First-principles data

[DFT-PBEsol] reidite (ZrSiO4) in I41/a, +1% biaxial strain in the (100) plane: lowest optical phonon at the zone centre (negative if imaginary) = 192.2 cm⁻¹, mean electronic relative permittivity = 4.599, long-wavelength refractive index (mean over directions) = 2.145 [expt.: unstrained ZrSiO4 (phase not stated): electronic permittivity = 3.8 (from refractive index squared); unstrained ZrSiO4 (zircon, I41/amd): refractive index = 1.94 (single crystal, at 589 nm)]
[DFT-PBEsol] IrSbSe in Pca21, on the lattice of IrSbS: lowest optical phonon at the zone centre (negative if imaginary) = 102.8 cm⁻¹
[PET-OMat-S (machine-learned potential)] monoclinic In₄Ag₆AuPd in Cm, no. 8: lowest optical phonon at the zone centre (negative if imaginary) = 41.76 cm⁻¹
[DFT (LDA)] GeSi7 in R3: lowest optical phonon at the zone centre (negative if imaginary) = 127.6 cm⁻¹
[PET-OMat-S (machine-learned potential)] monoclinic Al₅Cu₄Ni in C2/m, no. 12: lowest optical phonon at the zone centre (negative if imaginary) = 95.54 cm⁻¹
[DFT-PBE] trigonal SnGaCaH in P3m1, no. 156: lowest optical phonon at the zone centre (negative if imaginary) = 117.3 cm⁻¹
[PET-OMAD-S (machine-learned potential)] trigonal ordered Cd₀.₅Hg₀.₅S₀.₅Se₀.₅ in P3m1, no. 156: lowest optical phonon at the zone centre (negative if imaginary) = 26.44 cm⁻¹
[DFT (r2SCAN)] tetragonal BiSn in I-4m2, no. 119, +3.6% biaxial strain in the (100) plane, other dimensions held: lowest optical phonon at the zone centre (negative if imaginary) = 40.91 cm⁻¹
[PET-OMat-S+D3(BJ) (machine-learned potential)] tetragonal HgCd₂S₃ in I-4m2, no. 119, -2% biaxial strain in the (001) plane: lowest optical phonon at the zone centre (negative if imaginary) = 26.04 cm⁻¹
[MEAM (force field)] tetragonal Al₂NiCo in P4/mmm, no. 123, at 12 GPa (remark: doubtful: it relaxed to a cell whose proportions differ from the given one's by over 8%): lowest optical phonon at the zone centre (negative if imaginary) = 159.9 cm⁻¹
[DFT-PBEsol] orthorhombic ordered Mg₀.₇₅Zn₀.₂₅O in Cmmm, no. 65, +2.4% biaxial strain in the (001) plane: lowest optical phonon at the zone centre (negative if imaginary) = 149.7 cm⁻¹, mean electronic relative permittivity = 3.665
[DFT (LDA)] trigonal tellurium in P3₁21, no. 152: lowest optical phonon at the zone centre (negative if imaginary) = 79.72 cm⁻¹
[DFT (r2SCAN)] PbCdSeTe in R3m: lowest optical phonon at the zone centre (negative if imaginary) = 44.98 cm⁻¹
[PET-OMat-S (machine-learned potential)] orthorhombic HfErC₄ in Pmmm, no. 47: lowest optical phonon at the zone centre (negative if imaginary) = -132.2 cm⁻¹
[modified Tersoff (force field)] hexagonal diamond silicon in P6₃/mmc, no. 194, +1% uniaxial strain along [1-100]: lowest optical phonon at the zone centre (negative if imaginary) = 188.9 cm⁻¹
[DFT (LDA)] WSi2 in P6/mmm: lowest optical phonon at the zone centre (negative if imaginary) = -128.8 cm⁻¹
[DFT-PBEsol] tetragonal In₂CuPS₂ in I-4m2, no. 119 (remark: doubtful: differences from other cells or methods may come from unequal k-meshes, smearings or other settings): lowest optical phonon at the zone centre (negative if imaginary) = 54.01 cm⁻¹
[PET-OMat-S+D3(BJ) (machine-learned potential)] rhombohedral Mg₂PI in R3m, no. 160: lowest optical phonon at the zone centre (negative if imaginary) = 46.76 cm⁻¹
[PBE+D4] tetragonal InBP₂ in P-4m2, no. 115: lowest optical phonon at the zone centre (negative if imaginary) = 105.7 cm⁻¹
[DFT-PBEsol] hexagonal Al₅C₃N in P6₃/mmc, no. 194, -1% uniaxial strain along [0001]: lowest optical phonon at the zone centre (negative if imaginary) = 87.86 cm⁻¹, mean electronic relative permittivity = 7.240, long-wavelength refractive index (mean over directions) = 2.691, birefringence (extraordinary less ordinary index) = 0.143
[PET-MAD-S 1.6 (machine-learned potential)] trigonal Zn₂BaCTe in P3m1, no. 156: lowest optical phonon at the zone centre (negative if imaginary) = 65.98 cm⁻¹
[PBE+D4] hexagonal TlGaS₂ (thallium gallium sulfide) in P-6m2, no. 187: lowest optical phonon at the zone centre (negative if imaginary) = 27.94 cm⁻¹
[PET-OMAD-S (machine-learned potential)] orthorhombic ordered CuTa₀.₅Nb₀.₅S₃ in Pmc2₁, no. 26: lowest optical phonon at the zone centre (negative if imaginary) = 31.58 cm⁻¹
[MACE-MPA-0 (machine-learned potential)] monoclinic ordered LiIn₀.₅Ga₀.₅O₂ in P2/m, no. 10: lowest optical phonon at the zone centre (negative if imaginary) = 28.87 cm⁻¹
[PET-OMat-S (machine-learned potential)] cubic diamond (carbon), +1% biaxial strain in the (111) plane, other dimensions held: lowest optical phonon at the zone centre (negative if imaginary) = 1216 cm⁻¹
[DFT-PBE] WNbS₄, nanosheet, +1.5% biaxial strain in its plane: lowest optical phonon at the zone centre (negative if imaginary) = 126.2 cm⁻¹
[MACE-MPA-0 (machine-learned potential)] antiperovskite La3InN in Pm-3m: lowest optical phonon at the zone centre (negative if imaginary) = 43.40 cm⁻¹
[PET-OMAD-S (machine-learned potential)] Cu6SnSb in Pmm2: lowest optical phonon at the zone centre (negative if imaginary) = 80.15 cm⁻¹
[PBE+D3(BJ)] trigonal ordered Cd₀.₅Hg₀.₅Se₀.₅Te₀.₅ in P3m1, no. 156, -0.5% uniaxial strain along [0001]: lowest optical phonon at the zone centre (negative if imaginary) = 17.38 cm⁻¹
[PET-OMAD-S (machine-learned potential)] hexagonal close-packed aluminum, +1.5% shear strain between [1-100] and [11-20]: lowest optical phonon at the zone centre (negative if imaginary) = 133.6 cm⁻¹
[PBE+D3(BJ)] rhombohedral InSe (indium monoselenide) in R3m, no. 160, -0.75% biaxial strain in the (0001) plane: lowest optical phonon at the zone centre (negative if imaginary) = 38.71 cm⁻¹
[PW91] cubic AlCoMnNb in F-43m, no. 216, -1.5% biaxial strain in the (001) plane, other dimensions held: lowest optical phonon at the zone centre (negative if imaginary) = 222.7 cm⁻¹